First-principles data

[HSE06 + SOC] Mg2HgTe3 (Cc), holes: thermopower at 600 K for a doping level of 1e+18 cm⁻³ = 604 μV/K, thermopower at 600 K for a doping level of 1e+19 cm⁻³ = 407 μV/K, thermopower at 600 K for a doping level of 1e+20 cm⁻³ = 218 μV/K, thermopower at 600 K for a doping level of 1e+21 cm⁻³ = 74 μV/K
[HSE06 + SOC] Ba2SnS3F2 (Pnma), n-type carriers: thermopower at 600 K for a doping level of 1e+18 cm⁻³ = -593 μV/K, thermopower at 600 K for a doping level of 1e+19 cm⁻³ = -396 μV/K, thermopower at 600 K for a doping level of 1e+20 cm⁻³ = -207 μV/K, thermopower at 600 K for a doping level of 1e+21 cm⁻³ = -51 μV/K